hydroxylated monoclinic HfO₂(1̄11) with 2.3 terminal OH and 2.3 bridging OH per nm², one impact of a neutral 25 eV Ar atom, incident along the normal, on a line that passes 0.89 Å from O 1.8 Å below the top and 1.97 Å from O 1.3 Å below the top, slab at 0 K, depths below the host's highest atom, negative above it by r²SCAN molecular dynamics (remark: the total energy wasn't well conserved; one trajectory, not a mean) -> kinetic energy of the target slab 201 fs into the simulation 9.86 eV, kinetic energy of the target slab 527.6 fs into the simulation 6.33 eV
unpassivated (110) face of rutile-structured SnO₂, ordered monolayer of the carboxylic acid C7H5F9O2 (R-COOH → RCOO* + H*, R = 1H,1H,2H,2H-perfluorohexyl, H* on a surface anion), 3.11 molecules per nm², 2 per cell by rev-vdW-DF2 (remark: this kind of calculation missed its lab check; sensitive to the slab's thickness) -> z_max(molecules) − z_max(uncoated surface), excluding H atoms 8.0 Å
Hf1 O4 Zr1 [Pc], La–W complex (LaHf–WHf), polar orthorhombic phase, Hf and Zr in alternate (001) planes, charge -2, spin 3/2, about C1 symmetry, nucleus: O with 1 W at 2.08 Å, 2 Zr at 2.10 to 2.14 Å and 1 La at 2.29 Å, 2.08 Å from the atom with the most spin by HSE06 hybrid DFT -> ¹⁷O HFC principal value Aii (lowest in magnitude) 0.94 MHz, ¹⁷O A-tensor eigenvalue of intermediate magnitude -1.73 MHz, largest-magnitude principal value of the ¹⁷O hyperfine tensor 4.30 MHz, core contribution to the ¹⁷O Fermi contact term 0.95 MHz
β-Si3N4(0001) with 6.0 NH2 and 6.0 NH per nm², etch step (*N)2(*NH)Si(NH2) + HF(g) + H2O(g) → (*N)2SiF(NH2)···*NH2 + H2O(g) (HF adding across the Si-N back bond (to *NH), with H2O as the proton's relay), 1.50 nm² cell by r²SCAN+rVV10 (remark: this method missed its lab check on barriers; a lower path may exist) -> intrinsic activation energy (relative to the adsorbed reactant) 1.31 eV, transition-state energy relative to the separated reactants -0.19 eV, reverse barrier from an intermediate 0.63 eV
amorphous In-Ga-Zn oxide (In:Ga:Zn = 4:1:1), O atom (bonded to 4 In at 2.10 to 2.22 Å), defect-free, quenched sample 5 by HSE06 on r²SCAN geometries (remark: such values missed their lab check; a learned potential made the glass) -> NQCC C_Q for ¹⁷O -1.92 MHz
densified amorphous SiO2, reaction Si-O + H2 → Si-H + H-O of one molecule with one Si-O bond, at one 1.65 Å bond picked for a low transition state, with the attacked Si bonded to 4 O, and the leaving O to 2 Si at an angle of 123° to the bond by rev-vdW-DF2 on r²SCAN+rVV10 geometries (remark: the same calculation in r2SCAN+rVV10 missed its lab check on reaction energies; the glass is a bond-switching model) -> reaction energy relative to the gas-phase molecule and the pristine glass (negative = exothermic) 0.45 eV
BAs (F-43m) with 3.12% of the As atoms replaced by C (1.1×10²¹ cm⁻³), periodic array of neutral dopants, at the undoped r2SCAN lattice, no spin-orbit coupling by r2SCAN meta-GGA (remark: not checked against measurements) -> ΔEV on doping (host-core aligned) 0.072 eV, unfolded weight at the valence band edge Ev 98 %, C character at the top of the valence band 1.9 %, EC(doped) − EC(undoped) with the host cores aligned 0.068 eV, unfolded spectral weight of the conduction band minimum 99 %, C share of the CB edge 0.2 %
a rearranged form of bare monoclinic ZrO2(001), after replacing 8.4 O per nm² by 2 F each, 1.07 nm² cell by r²SCAN+rVV10 (remark: a rebuilt layer, which a real surface needn't reach) -> surface-modification-induced change in vacuum level relative to the electrostatic potential at the slab center 1.37 eV
Al(C₆H₁₅NO₃)(H₂O)₅³⁺ (aq), octahedral, singlet, ligand bound by 1 alcohol O, protonated at alcohol O ×2 and amine N; ligand, in any protonation state: triethanolamine by B3LYP-D4/C-PCM with no outer waters -> bond distance d(O–H) for the H with the most positive atomic charge 0.972 Å, zero-point energy (ZPE) 933.1 kJ/mol, coordination number of the Al center 6
Cl at the (20-21)[1-210] symmetric tilt grain boundary in hcp Ru, substituting for Ru 1.9 Å from the boundary plane, one solute atom per 0.72 nm² by r2SCAN meta-GGA (remark: this method missed its lab check) -> solute segregation energy, referenced to a substitutional site in bulk Ru (negative values favour segregation) -0.41 eV
the transition state of the gas-phase ligand exchange Sb(N(CH3)2)3 + AlH3 → SbH(N(CH3)2)2 + AlH2(N(CH3)2), singlet path by ωB97X-D3(BJ) -> imaginary frequency magnitude 86 cm-1, r(Sb–Al) for the extra bond linking the two reactants 2.96 Å, Sb-Al MBO (additional reactant–reactant bond) 0.21, overall charge on the first reactant's atoms by Hirshfeld (stockholder) partitioning 0.10 e
B2 Ta1 [P6/mmm], C interstitial (Cᵢ), another low site, C next to 2 B, 1.03 Å from the nearest ideal B site by r2SCAN meta-GGA (remark: not checked against measurements; the real crystal is probably full of vacancies, unlike this ideal one) -> site energy relative to the r2SCAN minimum, C surrounded by 2 B with displaced host B, ZPE-uncorrected 0.19 eV
N1 Ta1 [P6̄2m], one I atom captured by the N monovacancy, I next to 5 Ta and 6 N, including the vacancy's formation, I taken from HI with release of H2, removed N referred to the pure element by PBEsol on rescaled r²SCAN geometries (remark: not checked against measurements; the small cell strains the trapped impurity, raising its energy) -> E_sol (no ZPE) 12.37 eV, solution energy with zero-point vibrational energy (ZPVE) evaluated at the r2SCAN level 12.40 eV
B/TiN(111) (Ti-terminated, clean), single adatom by rev-vdW-DF2 (remark: the program warned about an electronic state) -> nearest Ti neighbor distance in the transition-state geometry of the most favorable hop 2.11 Å, transition-state height above the clean surface's topmost atom, for the lowest-barrier hop 1.42 Å, Bader charge at the saddle point of the lowest-barrier hop -1.10 e, magnitude of the adatom's Hirshfeld spin moment at the transition state of the lowest-barrier hop 0.15 μB
reaction TaCl₅* → TaCl₄* + Cl* on Si-terminated TaSi₂(101̄2) precovered with 7.9 Cl per nm², 1.53 nm² cell by rev-vdW-DF2 (remark: this method missed its lab check on clean surfaces' barriers; the surface itself rearranges; the layer rearranges into a lower form than its reference; the layer has a lower arrangement that the search missed; the saddle has no imaginary mode on a rigid slab; counts from the reactant's rearranged layer; the top may be too high, as its layer is in a higher form than the reactant's; may include a further rebuilding of the surface) -> barrier height from the adsorbed reactant to the transition state 1.81 eV
clean Mo(110) surface, B atom (in B2H5; bonded to 3 H and B, and to 3 Mo of the surface) of the adsorbed product of the step B2H6 → H* + B2H5* (B2H6 dissociates at its B-H bond), coverage 0.89 per nm² by RPBE ΔSCF on r²SCAN+rVV10 geometries (remark: its lab check passed, but had no case like this; the product may have lower forms) -> B 1s core-level binding energy (CLBE, Fermi-level reference, aligned to one measured peak) 189.84 eV
TiN(001)/m-HfO₂(010)/TiN(001) stack, O atom (bonded to 1 Mg at 2.05 Å and 3 Hf at 2.11 to 2.19 Å; bonded to the added Mg; 4.3 Å into the monoclinic HfO2(010) from the electrode's outer plane) at Mg on Hf's site (3.2 Å into the monoclinic HfO2(010) from the electrode's outer plane) in a stack by LAK ΔSCF on r²SCAN geometries (remark: atoms' shifts narrowly missed their lab check; one small model of the interface; the stack has a lower, rebuilt form; the shift's zero is unsure by a few tenths of an eV) -> O 1s core-level shift relative to the mean binding energy 3 to 5.5 Å from the metal in defect-free monoclinic HfO₂(010) -0.01 eV
unsupported (0001) slab of corundum-type α-Al₂O₃ (space group R3̄c) containing 7 cation layers, indexed on a 4.8 × 4.8 × 13.0 Å cell, 2×2 cell, bare, doped with 2 Ca for Al and 1 O vacancy per 78 Å² cell, dopants in the outermost cation layer by PBEsol on r²SCAN+rVV10 geometries (remark: not checked against measurements) -> solution energy (taking up rock-salt CaO and giving off corundum) 0.583 eV per Ca, vacuum-level step change ΔΔE_vac (doped minus undoped, dopant side minus opposite side) 1.14 eV
ZrSi2 [Cmcm], interstitial Ga by PBEsol on r²SCAN geometries (remark: not checked against measurements; it pushes an atom of Si off its site) -> Ga defect formation energy (reference: elemental bulk Ga) 2.82 eV
the gas-phase protolysis BBr3 + CH3C(O)OH → BBr2OC(CH3)(O) + HBr by CCSD(T)//ωB97X-D3(BJ) (remark: the same calculation in ωB97M-V missed its lab check on activation energies; its basis overbinds saddles with such heavy atoms, so the barrier is probably too low) -> ΔH‡ (298 K, singlet path, vs. separated reactants) -21.3 kJ/mol
Pca2₁ ZrO₂ with 6.25% Y on cation sites and 3.12% Cl on anion sites, stress-free, one quasi-random Zr30Y2O62Cl2 cell, uniform polarization reversal with the polar and spacer layers swapping roles by r²SCAN+rVV10 -> mean anion travel with respect to the cation sublattice 0.518 Å, path-averaged effective charge of an anion -1.89 e
fluorinated ZnO(101̄0) (wurtzite) with F at 11.9 per nm², N atom (bonded to 2 C and Si, and to Zn of the surface) of intact adsorbed SiMe3(NMe2), coverage 0.75 per nm² by r²SCAN ΔSCF on r²SCAN+rVV10 geometries (remark: its lab check passed, but had no case like this; the surface is metastable, as it has a lower form; a bond of the surface opens) -> binding energy Eb of the nitrogen 1s level with respect to the vacuum level of the surface without adsorbates (calibrated to one measured line) 406.07 eV
amorphous indium-gallium oxide (3:1 In:Ga), In atom (bonded to 7 O at 2.12 to 2.37 Å), defect-free, quenched sample 5 by r2SCAN meta-GGA (remark: such values missed their lab check, which had only other elements; a learned potential made the glass) -> C_Q(¹¹⁵In) 190 MHz, EFG tensor asymmetry 0.29
amorphous Ga-Zn oxide (Ga:Zn = 2:1), Zn atom (bonded to 4 O; 2.31 Å from the defect) at interstitial H (charge -1; as a hydroxyl; nearest metals Zn at 2.3 Å, Ga at 2.4 Å, Zn at 2.9 Å, Ga at 2.9 Å and Ga at 3.1 Å) by r2SCAN meta-GGA (remark: such values missed their lab check; a learned potential made the glass; metals trap two of the electrons; includes a lasting rearrangement of the glass) -> C_Q(⁶⁷Zn) -8.6 MHz, EFG tensor asymmetry 0.79
an adlayer of atomic Zr on Al-terminated D023-ZrAl3(110), 1.47 nm² cell by r²SCAN+rVV10//rev-vdW-DF2 (remark: not checked against measurements; lies above a mixture of thinner and denser layers in rev-vdW-DF2; may be too high, as it was run without spin) -> E_f per adsorbate at 2.7 nm⁻² (average, referenced to bulk Zr) 0.32 eV, E_f per adsorbate at 4.1 nm⁻² (average, referenced to bulk Zr) 0.21 eV, E_f per adsorbate at 5.4 nm⁻² (average, referenced to bulk Zr) 0.20 eV, E_f per adsorbate at 8.2 nm⁻² (average, referenced to bulk Zr) 0.10 eV
regular Si–O bond near the SiO₂/GaN interface on the polar faces, 1.3 Å into the amorphous SiO2 from interface 1, the Ga face, (0001), of GaN against SiO2, total charge 0, reaction: among the atoms of Si-O + HCl, a step that breaks O-H and forms O-H by RPBE + transition-state theory with a kT/h prefactor (remark: one path at one site in one model; a more direct path may be much lower; not checked against measurements) -> log10(kf/s⁻¹) with zero-point energy correction at 125 °C 0.9, log10(kf/s⁻¹) with zero-point energy correction at 400 °C 6.0, log10 kr (s⁻¹, ZPE-corrected, T = 125 °C) -1.4, log10 kr (s⁻¹, ZPE-corrected, T = 400 °C) 4.7
α-Al₂O₃ [R3̄c], C–C complex (CO–CO), charge +1, spin 1/2, about C1 symmetry, nucleus: O with 4 Al at 1.84 to 1.98 Å, 3.74 Å from the atom with the most spin by HSE06 hybrid DFT -> isotropic hyperfine interaction with the oxygen-17 nucleus -16.8 MHz, ¹⁷O dipolar hyperfine coupling T (A∥ = a_iso + 2T) -3.21 MHz, nuclear quadrupole coupling constant of ¹⁷O 2.63 MHz, asymmetry parameter of the electric-field-gradient (EFG) tensor 0.42, local spin population from Voronoi analysis 0.021 electrons, spin-up minus spin-down s occupation in the atom's PAW sphere 0.002 electrons
Cu on the Si site at the tetragonal MoSi₂(110)/Ti(0001) coincidence interface, one solute atom per 0.71 nm², matched at 4:9 surface cells, rotated by 0.1°, Ti strained by 2.8% and 2.5% by RPBE (remark: the same calculation in r2SCAN missed its lab check; an idealized interface, with no sites tried inside the Ti; a lower structure may exist; a lower, rearranged form isn't counted; the conductor would break within itself first) -> solute-induced change in the work of separation per solute atom in the Rice-Wang model, solute on the MoSi₂ side after fracture (negative = embrittling) -0.96 eV
the reaction Si2H6* → SiH3SiH2* + H* on Si-terminated NiSi2(111) precovered with 5.2 CH2CHCH2 per nm², 1.15 nm² cell by r²SCAN+rVV10//rev-vdW-DF2 (remark: the same calculation in rev-vdW-DF2 missed its lab check on clean surfaces' barriers; the layer has a lower arrangement that the search missed; the surface itself rearranges; counts from the reactant's rearranged layer; the search may have missed a lower arrangement of the layer) -> transition-state energy relative to the gas-phase reactant 1.11 eV, transition-state energy relative to that on the clean surface, both referenced to the gas phase 0.89 eV
In-Ga-Zn oxide (amorphous, 2:1:3 metal atomic ratio), Zn atom (bonded to 4 O; 3.00 Å from the defect) at interstitial H (charge -1; as a hydroxyl; nearest metals Zn at 2.4 Å, Ga at 2.4 Å, In at 2.6 Å, In at 2.8 Å and Zn at 3.0 Å) by HSE06 on r²SCAN geometries (remark: such values missed their lab check; a learned potential made the glass; metals trap two of the electrons, and in HSE06 such forms are almost never as stable as charge +1) -> C_Q(⁶⁷Zn) -26.4 MHz
subsurface interstitial F under the Al/Co-terminated CoAl(110) surface, the most weakly bound atom of an adsorbed layer of 4.4 F atoms/nm² (3 per cell), with the others left on the surface, most stable site 2.15 to 4.3 Å deep by rev-vdW-DF2 (remark: metastable, as a structure with a displaced host atom lies over 1 eV lower) -> maximum displacement d_max of any host atom in response to all F in the supercell 0.51 Å, E_strain of the host lattice (whole cell, due to all F atoms) 2.38 eV
In-Ga-Zn oxide (amorphous, 1:4:1 metal atomic ratio), O atom (bonded to 2 Ga and 1 Zn; 2.70 Å from the defect) at an O vacancy (charge +2; the missing O was bonded to 1 Ga and 2 Zn; nearest metals Ga at 2.2 Å, Zn at 2.4 Å, Zn at 2.6 Å, Ga at 3.2 Å and Ga at 3.5 Å) by r2SCAN meta-GGA (remark: not checked against measurements; a learned potential made the glass; includes a lasting rearrangement of the glass; without the cell's charged background, about 0.2 eV higher per unit of positive charge; with the core hole its sign may differ) -> initial-state contribution to the O 1s binding energy shift from the average over O atoms in the defect-free film 0.27 eV, defect-induced initial-state shift in the O 1s binding energy of the same atom 0.42 eV